r²SCAN run on (100)-oriented BaPdSn3 surface (I4mm), t_film = 4.9 Å finished: near-Fermi-level density of states (DOS, window half-width ≈ 0.2 eV) = 0.769 states/eV per atom
GGA-PBEsol run on (10-10)-oriented RhPdAs surface (P-62m), t_film = 5.6 Å finished: near-Fermi-level density of states (DOS, window half-width ≈ 0.2 eV) = 0.444 states/eV per atom
r²SCAN run on IrBi2 (C2/m) finished: near-Fermi-level density of states (DOS, window half-width ≈ 0.2 eV) = 0.442 states/eV per atom, modulus of rigidity (Hill average) = 14.68 GPa, Hill Young's modulus EH = 39.08 GPa, ν_VRH = 0.331, speed of sound (longitudinal, polycrystalline) = 2.142 km s⁻¹, vt (polycrystal) = 1.076 km s⁻¹
r2SCAN+SOC run on (10-10)-oriented Sc2Au4ZnGa surface (R-3m), t_film = 5.3 Å finished: near-Fermi-level density of states (DOS, window half-width ≈ 0.2 eV) = 0.545 states/eV per atom
GGA-PBEsol run on (001)-oriented ZrMoSi surface (Pnma), t_film = 12.3 Å finished: near-Fermi-level density of states (DOS, window half-width ≈ 0.2 eV) = 0.583 states/eV per atom
PBEsol+SOC run on CrIr3 (P63/mmc), (0001) surface, 4.3 Å film finished: near-Fermi-level density of states (DOS, window half-width ≈ 0.2 eV) = 1.408 states/eV per atom, largest local magnetic moment (spin contribution) = 2.311 μ_B, largest single-atom μ_orb (magnitude) = 0.105 μ_B
WC run on CaZnSn, (001) slab, ≈8-Å-thick layer, indices in the ordered crystal's lattice basis finished: near-Fermi-level density of states (DOS, window half-width ≈ 0.2 eV) = 0.280 states/eV per atom
HSE12s run on Sr2CoCuP2 (P-6m2) (remark: doubtful: the run may have ended in a false, metastable or unconverged electronic or spin state) finished: near-Fermi-level density of states (DOS, window half-width ≈ 0.2 eV) = 0.111 states/eV per atom, spin polarization P close to the Fermi level = -47.74 %, largest local magnetic moment (spin contribution) = 2.080 μ_B
HSE12 run on (11-20)-oriented Mo2GaC surface (R3m), t_film = 6.0 Å finished: near-Fermi-level density of states (DOS, window half-width ≈ 0.2 eV) = 0.468 states/eV per atom
GGA-PBEsol run on (110)-oriented Ca5RhPd4 surface (P4/mmm), t_film = 9.9 Å finished: near-Fermi-level density of states (DOS, window half-width ≈ 0.2 eV) = 0.399 states/eV per atom
HSE run on AuAg8, (110) film, about 12 Å thick ({100} on the underlying cubic axes), with Cd for the outermost Ag finished: near-Fermi-level density of states (DOS, window half-width ≈ 0.2 eV) = 0.262 states/eV per atom
HSE run on (100)-oriented Ni3Cu7 surface (C2/m), t_film = 12.4 Å finished: near-Fermi-level density of states (DOS, window half-width ≈ 0.2 eV) = 0.276 states/eV per atom
r²SCAN run on Sc6Sn2Si (P-62m) finished: near-Fermi-level density of states (DOS, window half-width ≈ 0.2 eV) = 1.154 states/eV per atom
GGA-PBEsol run on Sc2RuSn, (110) slab, thickness ≈ 9 Å, indices referred to the ordered cell, Ni substituted for the outermost Ru finished: near-Fermi-level density of states (DOS, window half-width ≈ 0.2 eV) = 0.727 states/eV per atom
r2SCAN+SOC run on (100)-oriented Sc2Ru3Al surface (Cmmm), t_film = 8.7 Å (remark: doubtful) finished: near-Fermi-level density of states (DOS, window half-width ≈ 0.2 eV) = 0.841 states/eV per atom
DFT-LDA run on Y2ScZr3N6 (C2/m), (010) surface, 4.9 Å film finished: near-Fermi-level density of states (DOS, window half-width ≈ 0.2 eV) = 0.528 states/eV per atom